Calculations on the (100) face of LaSc2Ga4 [Immm] (4.1 Å film) with r2SCAN yield a surface formation energy of 1.33 J m-2.

Calculations on the (001) face of SrPb2F6 [Immm] (12.4 Å film) with PET-MAD-S 1.6 (machine-learned potential) yield a surface formation energy of 0.36 J m-2.

Calculations on the (11-20) face of Li3CuCl4 [R3m] (7.6 Å film) with MACE-MPA-0 (machine-learned potential) yield a surface formation energy of 0.17 J m-2.

Calculations on the (110) face of NaPoSe2 [I41/amd] (8.4 Å film) with PBEsol yield a surface formation energy of 0.36 J m-2.

Calculations on the (001) face of CoPtSi2 [P21] (9.4 Å film) with MACE-MPA-0 (machine-learned potential) yield a surface formation energy of 1.25 J m-2.

Calculations on the (010) face of MgYRh [Pnma] (8.1 Å film) with r2SCAN+SOC yield a surface formation energy of 1.25 J m-2.

With BLYP, we obtain for the (110) face of Ga2Al3N5 [I4/mmm] (8.2 Å film) (remark: doubtful: it includes the strain energy of another functional's geometry) a surface formation energy of 0.50 J m-2.

Calculations on the (001) face of IrAl2 [Cmcm] (7.1 Å film) with r2SCAN yield a surface formation energy of 1.82 J m-2.

Calculations on the (101) surface of CaZn4Al2 [I4/mmm] (8.2 Å film) with optB88-vdW (remark: doubtful: it includes the strain energy of another functional's geometry) yield a surface formation energy of 0.80 J m-2.

With PET-MAD-S 1.6+D3(BJ) (machine-learned potential), we obtain for the (110) face of MgCd2Te3 [Cmc21] (4.5 Å film) a surface formation energy of 0.36 J m-2.

With PET-OMAD-S (machine-learned potential), we obtain for the (110) face of NbW3 [Fm-3m] (9.0 Å film) a surface formation energy of 3.20 J m-2.

With PET-OMat-S (machine-learned potential), we obtain for the (010) face of LaFe2C2 [Fddd] (6.4 Å film) a surface formation energy of 1.23 J m-2.